First-principles data

Within PBEsol, a (010) film of Y₂NiGe (yttrium nickel germanide) (approximately 8 Å thick, indexed in the ordered unit cell, with Pd on the outermost Ni sites) is found to have an average nearest-neighbor distance ⟨dNN⟩ of 2.671 Å, a vertical height h between the lowest and highest atoms of 6.167 Å and a distance from a substituted site to the nearest host atom in the film of 2.691 Å.